[r²SCAN] Ba₂ZnN₂ (I4/mmm), neutral v(N) defect: total magnetic moment change ΔM upon vacancy formation = 0.00 μ_B
[r²SCAN] Ta₁₈Ru₇ (I4/mmm): atomic volume = 16.7 Å3/atom
[r²SCAN] Tm₂RuAl (P4/mmm), (103) slab: surface energy per unit area = 1.50 J/m2
[r²SCAN] Sr₃PbAl₂Sb₂O₁₂ (Pn-3m): net magnetization = 0.00 μ_B/atom
[r²SCAN] ZrAl₂Si (I4/mmm), (101) slab: electron work function = 4.32 eV
[r2SCAN+rVV10] tin sesquiselenide (Pnma): ρ = 5.84 g/cm3, energy relative to competing phases = 6 meV atom⁻¹, crystal binding energy relative to isolated atoms = 3.46 eV/atom
[r²SCAN] Sc₂MgHfAs₄ (I4/mmm): enthalpy of formation = -1.25 eV/atom
[GGA-PBEsol] LiZn7V7O24(SO4) (P1): net magnetization = 0.00 μ_B/atom